DFT results

* α-cristobalite SiO2(101) with 4.9 Q³ silanols/nm², Ge atom (in C6H18Cl2GeSbSi2; bonded to 2 Cl and Sb, and to O of the surface) of the adsorbed product of the step O-GeCl3* + Sb(SiMe3)3 → O-GeCl2(Sb(SiMe3)2)* + SiMe3Cl (earlier: GeCl4 binds at O-H and loses Cl as HCl), coverage 0.61 per nm²: r2SCAN ΔSCF on r2SCAN+rVV10 geometries (remark: not checked against measurements; a 3p hole stands in for the 3d one; the product may have lower forms; less sure, as electrons probably drifted into a level that the hole pulls down) EB(Ge 3d5/2) − EB(Ge 3d5/2 of Ge bonded to 4 Cl in gas-phase GeCl4) -2.05 eV, final-state contribution to the Ge 3d5/2 core-level shift relative to Ge bonded to 4 Cl in gas-phase GeCl4 -1.15 eV
* clean m-HfO2(001), Ge atom (in GeH3; bonded to 3 H, and to O of the surface) of reacted GeH4 (split into GeH3 (on O) and H (on Hf)), coverage 0.95 per nm²: HSE06 ΔSCF on r2SCAN+rVV10 geometries (remark: not checked against measurements; the surface is metastable, as it has a lower form; a 3p hole stands in for the 3d one; other products may be lower) EB(Ge 3d5/2) − EB(Ge 3d5/2 of Ge bonded to 4 H in gas-phase GeH4) -0.18 eV